{"compound": "(001)-oriented CdNaS3Sb surface", "space_group": "C2/c, no. 15", "system": "16.5 Å thick film", "method": "SOGGA", "electron affinity (EA) [eV]": 3.19}